Simulation summary

Formula & Symmetry & Case & Method & Remark & Result \\
\hline
Eu$_{2}$H$_{3}$Cl & P-3m1, No. 164 & - & PBEsol+SOC & - & maximum site-projected spin moment 6.583 μB; maximum absolute m$_{orb}$ over all atomic sites 0.112 μB \\
BaSrCo4O8 & P-3 & - & OFR2 & - & maximum site-projected spin moment 2.187 μB \\
FeNa$_{2}$Br$_{4}$ & Cmmm, No. 65 & all spins aligned parallel & hybrid DFT (HSE06) & - & maximum site-projected spin moment 3.641 μB \\
Zr$_{2}$Pr$_{2}$O$_{5}$S$_{2}$ & I4/mmm, No. 139 & -1.5% (001) biaxial strain & DFT (PBEsol) & - & maximum site-projected spin moment 1.893 μB; energy relative to the unstrained structure 4.966 meV/atom; average in-plane stress (tensile positive) -2.988 GPa \\
MnCdSe$_{2}$ & R3m, No. 160 & - & DFT (LDA) & not the ground state & maximum site-projected spin moment 4.697 μB \\
MnMgO$_{2}$ & P2$_{1}$/m, No. 11 & sheared by +0.75% between the [100] and [010] axes & DFT (PBEsol) & - & maximum site-projected spin moment 4.309 μB; energy relative to the unstrained structure 0.126 meV/atom; shear stress σ$_{s}$ 0.539 GPa \\
NiPbF6 & R-3 & - & hybrid DFT (HSE06) & - & maximum site-projected spin moment 1.803 μB \\
MnNa$_{2}$F$_{6}$ & P-31m, No. 162 & ferromagnetic & DFT (r2SCAN) & - & maximum site-projected spin moment 2.575 μB \\
GaFeBa$_{2}$O$_{5}$ & Ima2, No. 46 & - & DFT (r2SCAN) & - & maximum site-projected spin moment 4.010 μB \\
Mn$_{6}$Zr$_{2}$B & Fm-3m, No. 225 & ↑↑↓ spin order & PBEsol+SOC & - & maximum site-projected spin moment 1.672 μB; maximum absolute m$_{orb}$ over all atomic sites 0.021 μB; energy relative to the solution from a ferromagnetic initial guess 61.85 meV per Mn atom \\
MnNa$_2$O$_4$Sn & P2/m & (100)-layered antiferromagnetic order & DFT (PBEsol) & - & maximum site-projected spin moment 4.360 μB; energy referenced to the solution from a ferromagnetic initial guess -9.86 meV per Mn atom \\
IrRuMoO$_{6}$ & P-3m1, No. 164 & - & DFT (PBEsol) & doubtful: differences from other cells or methods may come from unequal k-meshes, smearings or other settings & maximum site-projected spin moment 1.139 μB \\